Formula & Case & Method & Remark & Result \\
\hline
isolated neutral V–As diatomic system & lowest state found, referenced to the free atoms & scalar-relativistic LDA & not checked against measurements & interaction potential at an internuclear distance of 2 Å -3.593 eV \\
an isolated pair of neutral S and Xe atoms & lowest electronic state found, relative to the separate atoms & scalar-relativistic r2SCAN & not checked against measurements & interaction potential at an internuclear distance of 2 Å 2.171 eV; interaction potential at an internuclear distance of 2.2 Å 0.873 eV; interaction potential at an internuclear distance of 2.4 Å 0.594 eV; interaction potential at an internuclear distance of 2.6 Å 0.580 eV; interaction potential at an internuclear distance of 2.8 Å 0.241 eV; interaction potential at an internuclear distance of 3 Å 0.080 eV \\
an isolated pair of neutral Mn and Ga atoms & lowest electronic state found, relative to the separate atoms & scalar-relativistic MP2 & not checked against measurements & interaction potential at an internuclear distance of 0.25 Å 8258.3 eV; interaction potential at an internuclear distance of 0.3 Å 5355.3 eV; interaction potential at an internuclear distance of 0.35 Å 3676.0 eV; interaction potential at an internuclear distance of 0.4 Å 2550.9 eV; interaction potential at an internuclear distance of 0.45 Å 1753.8 eV; interaction potential at an internuclear distance of 0.5 Å 1235.4 eV \\
isolated neutral Sc–W diatomic system & lowest state found, referenced to the free atoms & scalar-relativistic r2SCAN & not checked against measurements & interaction potential at an internuclear distance of 0.3 Å 8779.8 eV; interaction potential at an internuclear distance of 0.35 Å 5858.0 eV; interaction potential at an internuclear distance of 0.4 Å 4010.1 eV; interaction potential at an internuclear distance of 0.45 Å 2800.2 eV; interaction potential at an internuclear distance of 0.5 Å 2004.9 eV; interaction potential at an internuclear distance of 0.6 Å 1098.6 eV \\
isolated neutral C–Pt diatomic system & lowest state found, referenced to the free atoms & scalar-relativistic Hartree-Fock & not checked against measurements & interaction potential at an internuclear distance of 0.5 Å 724.8 eV; interaction potential at an internuclear distance of 0.6 Å 406.3 eV; interaction potential at an internuclear distance of 0.7 Å 229.4 eV \\
isolated neutral S–Hg diatomic system & lowest state found, referenced to the free atoms & scalar-relativistic MP2 & not checked against measurements & interaction potential at an internuclear distance of 1.1 Å 88.53 eV; interaction potential at an internuclear distance of 1.2 Å 56.57 eV; interaction potential at an internuclear distance of 1.3 Å 36.17 eV; interaction potential at an internuclear distance of 1.4 Å 22.85 eV; interaction potential at an internuclear distance of 1.5 Å 14.09 eV; interaction potential at an internuclear distance of 1.6 Å 8.352 eV \\
isolated neutral V–Pb diatomic system & lowest state found, referenced to the free atoms & scalar-relativistic r2SCAN & not checked against measurements; r2SCAN's free V atom has a configuration that isn't the lowest in CCSD(T); lacks spin-orbit coupling, which matters here & interaction potential at an internuclear distance of 1 Å 190.2 eV; interaction potential at an internuclear distance of 1.1 Å 127.2 eV; interaction potential at an internuclear distance of 1.2 Å 85.62 eV; interaction potential at an internuclear distance of 1.3 Å 56.81 eV; interaction potential at an internuclear distance of 1.4 Å 37.52 eV; interaction potential at an internuclear distance of 1.5 Å 24.68 eV \\
isolated neutral Ga–Bi diatomic system & lowest state found, referenced to the free atoms & scalar-relativistic ωB97M-V & not checked against measurements; lacks spin-orbit coupling, which matters here & interaction potential at an internuclear distance of 1.8 Å 5.271 eV; interaction potential at an internuclear distance of 2 Å 1.411 eV; interaction potential at an internuclear distance of 2.2 Å -0.419 eV; interaction potential at an internuclear distance of 2.4 Å -1.199 eV \\